Simulation summary

When NaReO4 (sodium perrhenate) [I41/a] is calculated with r²SCAN, the lattice thermal conductivity along the most conductive direction at room temperature (BTE, r2SCAN) is 0.93 W/mK.
We ran HSE06+D3 on InSeCl [P21/c] and found that its volume per atom is 25.6 Å³/atom.
When ScSe2 [C2/m] is calculated with r²SCAN, the κL along a at room temperature (BTE, r2SCAN) is 2.80 W/mK, the κ_lat,b (300 K, BTE, r2SCAN) is 7.65 W/mK, the c-axis lattice thermal conductivity at room temperature from the Boltzmann transport equation with r2SCAN is 6.70 W/mK, the cutoff MFP giving half of the total lattice thermal conductivity at room temperature by the BTE with the r2SCAN meta-GGA is 30.1 nm, the isotope-pure κph at room temperature, averaged over directions (BTE, r2SCAN) is 5.86 W/mK and the fractional four-phonon contribution to the inverse lifetime of heat-carrying phonons at room temperature from Boltzmann transport theory at the r2SCAN level is 8.3 %.
We ran r²SCAN on SrLaMnNbO6 [P21] and found that its frequency of the softest optical mode at the Brillouin-zone center is 84 cm⁻¹.